DFT results

* Ca2 Cd3 Se4 Te1 [Cm], +2.25% strain along [100], no Poisson relaxation: HSE06 hybrid DFT average nearest-neighbor distance 2.833 Å, min. Cd–1NN distance 2.738 Å, d$_{max}$ from Cd to its first coordination shell 3.143 Å
* Mg3 S4 Sr1 [P4/mmm]: DFT (PBEsol) (remark: without LO-TO splitting) highest phonon wavenumber at q = 0 (without LO–TO splitting) 368 cm⁻¹